| formula | symmetry | case | functional | remark | average Fermi velocity [×10⁵ m/s] |
|---|---|---|---|---|---|
| Ba3Ge2N2 | P21/m | r2SCAN structure, axes b < a < c | HSE06 | without dispersion, so weakly bound layers or chains may lie too far apart | 5.34 |